Within LAK on r2SCAN geometries, a Ga atom (bonded to 4 O; 3.84 Å from the defect) at an O vacancy holding one H (charge +1; as H on metal; the missing O was bonded to 4 In; nearest metals In at 2.1 Å, In at 2.2 Å, In at 2.3 Å, In at 3.0 Å and Ga at 3.3 Å) in amorphous In-Ga mixed oxide with a molar In-to-Ga ratio of 3:1 (remark: such values missed their lab check; a learned potential made the glass; the sign means little, as η is near 1) is found to have a ⁷¹Ga QCC (C_Q) of 18.3 MHz.
Within HSE06, the (Si_{Ga} + Zn_{Ga}) complex in IGZO (InGaZnO4) in P2/m, monoclinic (Ga and Zn ordered in rows, charge +1, spin 1/2, about C1 symmetry, nucleus: O with 1 Zn at 1.97 Å and 3 In at 2.16 to 2.18 Å, 2.88 Å from the atom with the most spin) is found to have an isotropic ¹⁷O hyperfine constant A_iso of -4.24 MHz, a ¹⁷O anisotropic HFCC A_aniso (A∥ = A_iso + 2A_aniso) of -6.85 MHz, a ¹⁷O NQCC of -0.44 MHz, a ηQ of 0.62, a N↑ − N↓ in the atom's Voronoi cell of 0.037 electrons and an integrated s spin density inside the atomic PAW sphere of 0.001 electrons.